Computed values

According to GW (G0W0@PBEsol), W$_2$Se$_3$Te (P3m1) (+3% (0001) biaxial strain, out-of-plane dimension fixed) has a calculated band gap of 0.80 eV.
According to sX-LDA, RbNbO3 (P4mm) (on the lattice of KNbO3) has a calculated band gap of 2.74 eV.
According to r2SCAN, mercury thallium lead chloride (HgTl$_2$PbCl$_4$) (C2/m) ((100) in-plane biaxial strain of -1%) has a calculated band gap of 2.20 eV.
At the HSEsol level, B$_2$PSb (R3m) ((0001) in-plane biaxial strain of +1.5%) shows a calculated band gap of 1.02 eV.
At the B3PW91 level, LaSeCl (Pmmn) shows a calculated band gap of 3.69 eV.
Experimentally, unstrained SiO2 (quartz, P3121) has a band gap of 9.0 eV (approximate). At the DD-PBE0 level, α-quartz SiO$_2$ (P3$_2$21) ((0001) in-plane biaxial strain of +1%) shows a calculated band gap of 10.33 eV.
According to r2SCAN, intermetallic IrCu$_2$Al$_3$ (P$\bar{3}$m1) has a calculated band gap of 0.00 eV.
According to PBEsol, BiIrTi$_6$ (Pm$\bar{3}$) (+1.5% equibiaxial strain in (001), other strain components zero) has a calculated band gap of 0.00 eV.
According to r2SCAN, cadmium zirconium oxide (Cd$_2$Zr$_3$O$_8$) (C2/m) (uniaxial ε_[001] = -2.4%, ε$_⊥$ = 0) has a calculated band gap of 3.95 eV.
At the MS2 level, Nb2Ga (I4/mmm) shows a calculated band gap of 0.00 eV.
At the PBEsol level, strontium bismuth oxide (Sr$_2$Bi$_2$O$_7$) (Imma) (uniaxially strained by -0.8% along [001]) shows a calculated band gap of 0.36 eV.
At the GW (G0W0@r²SCAN) level, zinc indium gallium sulfide (ZnInGaS$_4$) (I$\bar{4}$) shows a calculated band gap of 3.31 eV.
At the rMGGAC level, GaAlPBi (Pmm2) (on the lattice of GaAlPSb) shows a calculated band gap of 0.61 eV.
According to PBEsol, intermetallic ErCoAg (Imma) (in the unit cell of ErCoZn) has a calculated band gap of 0.00 eV.
According to rMGGAC, InAl3P2Sb2 (P3m1) has a calculated band gap of 1.25 eV.
At the HSE03 level, lithium niobium osmium germanide (LiNbOsGe) (F$\bar{4}$3m) shows a calculated band gap of 0.76 eV.